First-principles data

compound, space group, functional, result, experiment
tetragonal Ba2RhH4, "I4/mmm, #139", isotropic Eliashberg theory in PBEsol, isotropic Eliashberg T_c 0.0 K, -
triclinic Hg6Sb2OF12, "P1, #1", r²SCAN, formation enthalpy -1.75 eV atom⁻¹, -
LaAcO2Te, Cmmm, r²SCAN, ion-clamped dielectric constant (r²SCAN) 5.85, -
L12 PdAu3, "Pm-3m, #221", r²SCAN, crystallographic density D_x 17.21 g/cm³; energy relative to competing phases 7 meV atom⁻¹; atomization energy per atom 3.68 eV atom⁻¹; N(E_F) 0.32 per eV per atom, -
tetragonal PbSn, "P4/mmm, #123", GGA-PBEsol, net magnetization 0.00 μB per atom, -
rhombohedral KTa3S6, "R-3, #148", r²SCAN+rVV10, crystallographic density D_x 5.44 g/cm³; energy relative to competing phases 104 meV atom⁻¹; atomization energy per atom 5.71 eV atom⁻¹; N(E_F) 0.54 per eV per atom, -
orthorhombic Ag3TeI, "Pmm2, #25", r²SCAN+rVV10, maximum eigenvalue of the hole effective-mass tensor 3.56 m_e; energy separation to the next band at the valence band maximum 0.83 eV; closest approach in energy of the next band to the lowest conduction band in the vicinity of the CBM 1.89 eV; minimum energy spacing between the highest and second-highest valence bands near the band edge 0.05 eV; mean effective mass m* of the heavier charge carrier 0.59 m_e, -
tetragonal NaGa3, "I-4m2, #119", r²SCAN, net magnetization 0.00 μB per atom, -
cubic ordered Mg0.25Zn0.75S, "P-43m, #215", r²SCAN, formation enthalpy -1.14 eV atom⁻¹, -
RaBe2Cl6, C2, r²SCAN+rVV10, formation enthalpy -2.13 eV atom⁻¹, -
monoclinic KSiPTe, "Cc, #9", r²SCAN+rVV10, formation enthalpy -0.49 eV atom⁻¹, -
tetragonal KAuI2, "I4/mcm, #140", HSE, computed E_g^dir 3.94 eV; computed band gap in the presence of spin-orbit coupling 3.55 eV, -
tetragonal CaCl2F8, "I422, #97", r²SCAN, formation enthalpy -1.59 eV atom⁻¹, -
tetragonal Li2MgGe3, "I4_1/amd, #141", "a learned potential, on a structure that the potential relaxed and DFT didn't", "volume after relaxation with a machine-learning interatomic potential instead of DFT 16.85 Å³/atom; MLIP formation energy (MLIP-relaxed structure, no DFT relaxation) -0.176 eV atom⁻¹; ML-potential decomposition energy (negative if stable, structure relaxed by the potential and not by DFT) 97 meV atom⁻¹", -
tetragonal RePt, "P4/mmm, #123", r²SCAN, net magnetization 0.00 μB per atom, -
orthorhombic CuI, "Cmcm, #63", HSE, computed band gap 2.99 eV, "CuI (sphalerite, F-43m): band gap 2.95 eV (298 K, direct)"